When the gas-phase silylation Ir(CH2CHCH2)(CO)3 + Si2H6 → Ir(SiH3)(CO)3 + SiH3CH2CHCH2 is calculated with ωB97M-V//ωB97X-D3(BJ) (remark: not checked against measurements; DFT didn't confirm the whole path; part of the path wasn't followed, so the barrier may be higher), the transition-state enthalpy at 298 K (relative to the separated reactants, singlet path, step 2 of 2) is 56.2 kJ/mol.
When the aqueous oxidation of the Si-Si bond of SiH(SiH3)2-SiH3 (a cluster model of silicon) by H2O2 with F⁻ (3 extra explicit H2O, preassociated etchant at 1 mol/L, multistep oxidation) is calculated with ωB97M-V/C-PCM//B3LYP-D4 (remark: this method missed its lab check), the Gibbs energy of the reactant complex relative to the separated reactants (25 °C) is 28.7 kJ/mol, the Gibbs energy of the intermediate relative to the separated reactants (with the bond whole, 25 °C) is 69.6 kJ/mol, the Gibbs energy of the second transition state relative to the separated reactants (Si-O forms, Si-Si breaks, O-O breaks and H transfer, 25 °C) is 104.9 kJ/mol and the Gibbs energy of the product complex relative to the separated reactants (25 °C) is -455.3 kJ/mol.
We ran r²SCAN on substitutional silicon (Si_Ga) with additional hydrogen near the a-SiO2/a-InGaZnO4 heterointerface (in the amorphous InGaZnO4, 2.5 Å away from interface 1) (remark: one site in one model; not checked against measurements) and found that its passivation reaction energy (negative if exothermic) exchanging atoms with H2 molecules (Fermi level at mid-gap of amorphous InGaZnO4) is -1.19 eV.
We ran PBEsol on ZrNi2Si2 [I4/mmm] (remark: not checked against measurements) and found that its ballistic conductance per area (across the (001) plane) is 0.913 ×10¹⁵ S/m², its ballistic conductance per area (across the (100) plane) is 0.712 ×10¹⁵ S/m², its ballistic conductance per area (across the (110) plane) is 0.685 ×10¹⁵ S/m², its ballistic conductance per area (across the (101) plane) is 0.759 ×10¹⁵ S/m², its ballistic conductance per area (across the (111) plane) is 0.695 ×10¹⁵ S/m² and its ballistic conductance per area (mean over all planes) is 0.785 ×10¹⁵ S/m².
We ran ωB97X-D3(BJ) on gaseous SnH2(thf)⁺ (doublet, in loosely held pieces, cation of: dihydrido(tetrahydrofuran)tin) and found that its Hirshfeld charge on the Sn atom is 0.51 e and its Hirshfeld spin population on the Sn atom is 0.91.
When [Co(C2H4NO2)(H2O)4]+ (solvent: water) (octahedral, quartet, ligand bound by 1 O on N and 1 carbonyl O, protonated at amide N; ligand, in any protonation state: acetohydroxamate) is calculated with B3LYP-D4/C-PCM with no outer waters, the O-H bond length of the most positive H is 0.971 Å, the zero-point energy is 432.8 kJ/mol and the coordination number of Co is 6.
When N on C's site next to a vacancy of Si in 4H-SiC [P63mc] (4H polytype, charge -3, Cs symmetry, atom: the defect's N, with 3 Si as neighbours) is calculated with HSE06 at r2SCAN's lattice, the single-atom (Einstein) wavenumber (stiffest axis, with all other atoms held) is 782 cm-1.
We ran ωB97M-V//ωB97X-D3(BJ) on gaseous Rh(acac)(NH2)2 (acac: acetylacetonate) and found that its ground-state spin multiplicity is 3.
When the gas-phase dissociative electron attachment e⁻ + ZrCl2(OMe) → ZrCl2⁻ + OCH3 is calculated with B2GP-PLYP-D3(BJ)//ωB97X-D3(BJ) (remark: not checked against measurements), the thermochemical threshold energy at 0 K is 3.89 eV.
We ran r²SCAN on N on O's site in beta-Ga2O3 [C2/m] (on the O site with 4 Ga neighbours at a mean 2.01 Å, net spin 1 μB at charge 0 and 0 μB at charge -1, in a metastable form at charge 0) (remark: such energies were too low in their lab check) and found that its vertical emission energy if radiative (electron capture at charge 0) is 0.73 eV.
When gaseous TeO(OH)2 (name: dihydroxooxotellurium) is calculated with ωB97X-D3(BJ), the Hirshfeld charge on the Te atom is 0.74 e, the Hirshfeld charge on the lone O on the central Te is -0.46 e and the Hirshfeld charge on each hydroxo ligand is -0.14 e.
When B2 RuAl [Pm-3m] is calculated with RPBE, the change in relaxed volume from rev-vdW-DF2's is 2.9 %.